DFT results

formula & space group & system & functional & computed band gap E_g [eV] \\
\hline
BaTeBr6 & #12 & - & DD-r²SCANH & 2.05 \\
intermetallic Pd2In3 & #164 & - & vdW-DF2 & 0.00 \\
bismuth chloride BiCl5 & #194 & - & r²SCAN+D3(BJ) & 0.52 \\
titanium antimonide TiSb4 & #72 & on the lattice of TiBi4 & HISS+SOC & 0.00 \\